Computed values

At the LAK on r2SCAN geometries level, a Zn atom (bonded to 4 O; 2.48 Å from the defect) at interstitial H (charge -1; as a hydroxyl; nearest metals In at 2.4 Å, Zn at 2.5 Å, In at 2.5 Å, In at 2.8 Å and In at 2.9 Å) in amorphous In-Ga-Zn oxide (In:Ga:Zn = 4:1:1) (remark: such values missed their lab check; a learned potential made the glass; metals trap two of the electrons, and in HSE06 such forms are almost never as stable as charge +1; includes a lasting rearrangement of the glass) shows a ⁶⁷Zn quadrupole coupling C_Q (eQV_zz/h) of 32.6 MHz.

At the LAK on r2SCAN geometries level, a Zn atom (bonded to 4 O at 1.88 to 2.17 Å) in amorphous multicomponent oxide with In, Ga and Zn cations in a mole ratio of 1:1:2 (defect-free, quenched sample 3) (remark: such values missed their lab check; a learned potential made the glass) shows a ⁶⁷Zn quadrupole coupling C_Q (eQV_zz/h) of 31.3 MHz.

According to HSE06 on r2SCAN geometries, a Zn atom (bonded to 4 O; 3.17 Å from the defect) at an O vacancy holding two H (charge +2; as one H on metal and a hydroxyl; the missing O was bonded to 2 In and 1 Ga; nearest metals Ga at 1.7 Å, In at 2.1 Å, Zn at 3.2 Å, In at 3.3 Å and Zn at 3.4 Å) in amorphous multicomponent oxide with In, Ga and Zn cations in a mole ratio of 5:1:6 (remark: such values missed their lab check; a learned potential made the glass) has a ⁶⁷Zn quadrupole coupling C_Q (eQV_zz/h) of 27.4 MHz.

According to r2SCAN with semicore states, a Zn atom (bonded to 4 O at 1.96 to 2.05 Å) in amorphous In-Zn oxide (In:Zn = 2:1) (defect-free, quenched sample 2) (remark: such values missed their lab check; a learned potential made the glass) has a ⁶⁷Zn quadrupole coupling C_Q (eQV_zz/h) of 9.5 MHz.

At the LAK on r2SCAN geometries level, a Zn atom (bonded to 4 O; 3.28 Å from the defect) at interstitial H (charge +1; as a hydroxyl; nearest metals Ga at 2.4 Å, Zn at 2.5 Å, Zn at 2.6 Å, Ga at 2.8 Å and Zn at 3.1 Å) in amorphous Ga-Zn-O with Ga:Zn = 1:2 (remark: such values missed their lab check; a learned potential made the glass) shows a ⁶⁷Zn quadrupole coupling C_Q (eQV_zz/h) of 29.0 MHz.

At the HSE06 on r2SCAN geometries level, a Zn atom (bonded to 4 O at 1.95 to 2.05 Å) in amorphous In-Ga-Zn oxide (In:Ga:Zn = 5:1:3) (defect-free, quenched sample 1) (remark: such values missed their lab check; a learned potential made the glass) shows a ⁶⁷Zn quadrupole coupling C_Q (eQV_zz/h) of 17.6 MHz.

According to r²SCAN, a Zn atom (bonded to 3 O and 1 H; to 4 O without the defect; 1.91 Å from the defect) at an O vacancy holding two H (charge 0; as two H on metals; the missing O was bonded to 2 Ga and 1 Zn; nearest metals Ga at 1.9 Å, Zn at 2.1 Å, Ga at 2.2 Å, In at 3.4 Å and Ga at 3.7 Å) in amorphous InGaZnO4 of low density (5.24 g/cm³) (remark: such values missed their lab check; a learned potential made the glass) has a ⁶⁷Zn quadrupole coupling C_Q (eQV_zz/h) of 34.5 MHz and an EFG asymmetry parameter η of 0.51.

According to r2SCAN with semicore states, a Zn atom (bonded to 4 O at 1.95 to 2.09 Å) in amorphous multicomponent oxide with In, Ga and Zn cations in a mole ratio of 3:1:1 (defect-free, quenched sample 4) (remark: such values missed their lab check; a learned potential made the glass) has a ⁶⁷Zn quadrupole coupling C_Q (eQV_zz/h) of 21.0 MHz.

At the r²SCAN level, a Zn atom (bonded to 5 O; 3.79 Å from the defect) at an O vacancy (charge 0; the missing O was bonded to 1 Ga and 2 Zn; nearest metals Zn at 1.6 Å, Ga at 1.6 Å, Zn at 2.2 Å, Zn at 2.6 Å and Ga at 3.3 Å) in amorphous In-Ga-Zn oxide (In:Ga:Zn = 1:3:6) (remark: such values missed their lab check; a learned potential made the glass) shows a ⁶⁷Zn quadrupole coupling C_Q (eQV_zz/h) of -5.4 MHz and an EFG asymmetry parameter η of 0.51.

At the HSE06 on r2SCAN geometries level, a Zn atom (bonded to 4 O; 3.44 Å from the defect) at an O vacancy holding one H (charge -1; as H on metal; the missing O was bonded to 2 In and 2 Zn; nearest metals Zn at 1.8 Å, In at 2.0 Å, In at 2.3 Å, Zn at 2.4 Å and Zn at 3.3 Å) in amorphous In-Zn oxide (In:Zn = 1:3) (remark: such values missed their lab check; a learned potential made the glass; it may ionize in a larger cell; metals trap two of the electrons, and in HSE06 such forms are almost never as stable as charge +1) shows a ⁶⁷Zn quadrupole coupling C_Q (eQV_zz/h) of -17.6 MHz.

At the r²SCAN level, a Zn atom (bonded to 4 O; 3.84 Å from the defect) at an O vacancy holding one H (charge +1; as H on metal; the missing O was bonded to 1 In, 1 Ga and 1 Zn; nearest metals In at 1.8 Å, Zn at 2.5 Å, Ga at 2.6 Å, In at 3.2 Å and Zn at 3.4 Å) in amorphous multicomponent oxide with In, Ga and Zn cations in a mole ratio of 1:1:4 (remark: such values missed their lab check; a learned potential made the glass) shows a ⁶⁷Zn quadrupole coupling C_Q (eQV_zz/h) of 12.0 MHz and an EFG asymmetry parameter η of 0.78.

At the r²SCAN level, a Zn atom (bonded to 4 O; 3.85 Å from the defect) at an O vacancy (charge 0; the missing O was bonded to 1 In and 2 Ga; nearest metals In at 1.6 Å, Ga at 1.7 Å, Ga at 2.1 Å, Ga at 3.5 Å and Ga at 3.7 Å) in amorphous In-Ga-Zn oxide (In:Ga:Zn = 1:2:1) (remark: such values missed their lab check; a learned potential made the glass) shows a ⁶⁷Zn quadrupole coupling C_Q (eQV_zz/h) of 30.9 MHz and an EFG asymmetry parameter η of 0.27.

At the r²SCAN level, a Zn atom (bonded to 4 O; 2.49 Å from the defect) at an O vacancy holding two H (charge 0; as two H on metals; the missing O was bonded to 2 In and 2 Zn; nearest metals Zn at 1.9 Å, In at 2.1 Å, In at 2.2 Å, Zn at 3.0 Å and Zn at 3.3 Å) in amorphous In-Zn-O with In:Zn = 1:2 (remark: such values missed their lab check; a learned potential made the glass) shows a ⁶⁷Zn quadrupole coupling C_Q (eQV_zz/h) of -22.1 MHz and an EFG asymmetry parameter η of 0.81.

According to r²SCAN, a Zn atom (bonded to 5 O; 3.53 Å from the defect) at interstitial H (charge -1; as a hydroxyl; nearest metals In at 2.3 Å, Zn at 2.4 Å, Zn at 2.5 Å, Zn at 2.5 Å and Zn at 2.6 Å) in amorphous In-Zn-O with In:Zn = 1:5 (remark: such values missed their lab check; a learned potential made the glass; metals trap two of the electrons, and in HSE06 such forms are almost never as stable as charge +1; the sign means little, as η is near 1) has a ⁶⁷Zn quadrupole coupling C_Q (eQV_zz/h) of 21.8 MHz and an EFG asymmetry parameter η of 0.99.

According to r²SCAN, a Zn atom (bonded to 5 O; 3.70 Å from the defect) at an O vacancy holding one H (charge -1; as H on metal; the missing O was bonded to 1 Ga and 3 Zn; nearest metals Ga at 1.5 Å, Zn at 1.7 Å, Zn at 1.8 Å, Zn at 2.0 Å and Ga at 3.3 Å) in amorphous Ga-Zn-O with Ga:Zn = 1:1 (remark: such values missed their lab check; a learned potential made the glass; metals trap two of the electrons, and in HSE06 such forms are almost never as stable as charge +1) has a ⁶⁷Zn quadrupole coupling C_Q (eQV_zz/h) of -18.0 MHz and an EFG asymmetry parameter η of 0.32.

According to HSE06 on r2SCAN geometries, a Zn atom (bonded to 5 O; to 4 O without the defect; 2.35 Å from the defect) at interstitial H (charge +1; as a hydroxyl; nearest metals Zn at 2.3 Å, Ga at 2.4 Å, Zn at 2.9 Å, Zn at 3.0 Å and In at 3.0 Å) in amorphous multicomponent oxide with In, Ga and Zn cations in a mole ratio of 2:1:1 (remark: such values missed their lab check; a learned potential made the glass; the structure isn't a minimum in HSE06) has a ⁶⁷Zn quadrupole coupling C_Q (eQV_zz/h) of 16.1 MHz.

At the LAK on r2SCAN geometries level, a Zn atom (bonded to 4 O; 3.64 Å from the defect) at an O vacancy (charge +2; the missing O was bonded to 3 Ga; nearest metals Ga at 2.4 Å, Ga at 2.5 Å, Ga at 2.6 Å, Ga at 2.8 Å and Zn at 3.0 Å) in amorphous Ga-Zn-O with Ga:Zn = 2:1 (remark: such values missed their lab check; a learned potential made the glass; includes a lasting rearrangement of the glass) shows a ⁶⁷Zn quadrupole coupling C_Q (eQV_zz/h) of 28.2 MHz.

According to HSE06 on r2SCAN geometries, a Zn atom (bonded to 5 O; 3.30 Å from the defect) at interstitial H (charge -1; as H on metal; nearest metals In at 1.9 Å, In at 2.0 Å, Ga at 2.8 Å, Ga at 3.0 Å and In at 3.1 Å) in amorphous In-Ga-Zn oxide (In:Ga:Zn = 10:1:1) (remark: such values missed their lab check; a learned potential made the glass; usually not the lowest form at this charge) has a ⁶⁷Zn quadrupole coupling C_Q (eQV_zz/h) of -21.6 MHz.

According to r²SCAN, a Zn atom (bonded to 4 O at 1.95 to 2.02 Å) in amorphous multicomponent oxide with In, Ga and Zn cations in a mole ratio of 2:1:2 (defect-free, quenched sample 3) (remark: such values missed their lab check; a learned potential made the glass; the sign means little, as η is near 1) has a ⁶⁷Zn quadrupole coupling C_Q (eQV_zz/h) of -13.8 MHz and an EFG asymmetry parameter η of 0.98.

At the r²SCAN level, a Zn atom (bonded to 4 O; 3.38 Å from the defect) at an O vacancy holding one H (charge +1; as H on metal; the missing O was bonded to 1 In and 2 Ga; nearest metals Ga at 1.9 Å, Ga at 1.9 Å, In at 2.7 Å, Zn at 3.4 Å and In at 3.5 Å) in amorphous In-Ga-Zn oxide (In:Ga:Zn = 1:3:2) (remark: such values missed their lab check; a learned potential made the glass) shows a ⁶⁷Zn quadrupole coupling C_Q (eQV_zz/h) of 17.6 MHz and an EFG asymmetry parameter η of 0.51.

At the LAK on r2SCAN geometries level, a Zn atom (neighbours O at 1.97, 2.02 and 2.06 Å; H at 1.62 Å; nearest metal Zn at 2.69 Å; 1.62 Å from the defect) at interstitial H (charge -1; as H on metal; nearest metals Zn at 1.6 Å, Zn at 1.7 Å, Zn at 3.2 Å, Zn at 3.2 Å and Zn at 3.2 Å) in amorphous Ga-Zn oxide (Ga:Zn = 1:5) (remark: such values missed their lab check; a learned potential made the glass; usually not the lowest form at this charge) shows a ⁶⁷Zn quadrupole coupling C_Q (eQV_zz/h) of -19.6 MHz and an EFG asymmetry parameter η of 0.55.

At the LAK on r2SCAN geometries level, a Zn atom (bonded to 4 O at 1.98 to 2.02 Å) in amorphous In-Ga-Zn oxide (In:Ga:Zn = 4:2:3) (defect-free, quenched sample 4) (remark: such values missed their lab check; a learned potential made the glass) shows a ⁶⁷Zn quadrupole coupling C_Q (eQV_zz/h) of 15.8 MHz.

At the HSE06 on r2SCAN geometries level, a Zn atom (bonded to 4 O; 3.43 Å from the defect) at an O vacancy holding two H (charge +2; as one H on metal and a hydroxyl; the missing O was bonded to 4 In; nearest metals In at 2.0 Å, In at 2.1 Å, In at 2.4 Å, In at 2.6 Å and In at 3.5 Å) in amorphous In-Zn oxide (In:Zn = 1:1) (remark: such values missed their lab check; a learned potential made the glass) shows a ⁶⁷Zn quadrupole coupling C_Q (eQV_zz/h) of 13.0 MHz.